DFT results

## GaAg₃ (Pm3̄m)
rVV10 results
theoretical VBM–CBM gap: 0.00 eV

## CdSc₂O (R3m), on the lattice of MgSc2O
DFT-PBEsol results
theoretical VBM–CBM gap: 0.00 eV

## Hf2SnPtSe8 (P3m1)
DFT (LDA) results
theoretical VBM–CBM gap: 0.15 eV

## K2Cd2OSe2 (C2/m), -3% biaxial strain in the (010) plane
GW (G0W0@r²SCAN) results
theoretical VBM–CBM gap: 2.63 eV

## Al4HfTiO10 (Amm2)
AK13 results
theoretical VBM–CBM gap: 3.48 eV

## MgHg₆Se₅Te₂ (R3m)
DFT-HSE06 results
theoretical VBM–CBM gap: 0.00 eV

## Ca₄P₂ClBr (P2/m), on the lattice of Sr4P2ClBr
DSH results
theoretical VBM–CBM gap: 3.06 eV

## Ti₃TaN (Pm3̄m)
SG4 results
theoretical VBM–CBM gap: 0.00 eV

## In4BAs4Sb (R3m)
HISS results
theoretical VBM–CBM gap: 0.00 eV

## FeCo₂AlC (P4/mmm), +1% biaxial strain in the (100) plane
revTPSS results
theoretical VBM–CBM gap: 0.00 eV

## InAl2N3 (Cc)
HISS results
theoretical VBM–CBM gap: 4.02 eV

## TlSe-type InGaTe2 (I4/mcm), -2% biaxial strain in the (110) plane
DFT-PBEsol results
theoretical VBM–CBM gap: 0.00 eV

## Ta₂TiVSi₄ (Pmm2)
DFT-r2SCAN results
theoretical VBM–CBM gap: 0.00 eV

## Zn₂HfO₄ (C2/m), +0.5% biaxial strain in the (010) plane
DFT-PBEsol results
theoretical VBM–CBM gap: 2.72 eV

## NaAl₂BiO₆ (R3), on the lattice of NaTi2BiO6
r²SCAN+D3(BJ)-ATM results
theoretical VBM–CBM gap: 0.92 eV

## SrZnTeO₅ (C2/c)
DFT-HSE06 results
theoretical VBM–CBM gap: 3.69 eV

## TiCoIrAl (Pmmm), on the lattice of TiCoNiAl
DFT-PBEsol results
theoretical VBM–CBM gap: 0.00 eV

## Ba3SrPb2S8 (C2)
DFT-HSE06 results
theoretical VBM–CBM gap: 2.65 eV

## Ga2AlBi3 (Pmm2), on the lattice of Ga2AlSb3
DFT (LDA) results
theoretical VBM–CBM gap: 0.00 eV

## HfTa₅N₆ (P6̄m2), on the lattice of HfZr5N6
DFT-PBEsol results
theoretical VBM–CBM gap: 0.00 eV

## ZnPtNi₂N (P4/mmm)
DFT-HSE06 results
theoretical VBM–CBM gap: 0.00 eV

## Al₃InP₂Sb₂ (Cm)
GW (G0W0@HSE06) results
theoretical VBM–CBM gap: 1.38 eV

## Ba₂SrAl₂As₄ (C2/m), on the lattice of Ba2CaAl2As4
DFT-PBEsol results
theoretical VBM–CBM gap: 0.00 eV

## In₂NAs (P4̄m2), -0.8% biaxial strain in the (001) plane
DFT-PBEsol results
theoretical VBM–CBM gap: 0.00 eV